Within PBEsol ΔSCF on r2SCAN+rVV10 geometries, a surface Ni atom (bonded to 4 Si, and to Cl and Ta of the adsorbate; 0.4 Å above the adsorbate-free surface's top heavy atom) beside reacted TaCl5 (split into Cl3Ta (on Ni and Si) and 2 × Cl (on Si)) on clean NiSi(010) (Pnma setting, b the shortest axis) (coverage 0.89 per nm²) (remark: its lab check passed, but had no case like this; the thin slab distorts; the surface is metastable, as it has a lower form; its calibration, in a metal, may not carry over; other products may be lower) is found to have a core-level Ni 2p3/2 binding energy (from the Fermi level, calibrated to one measured line) of 852.92 eV.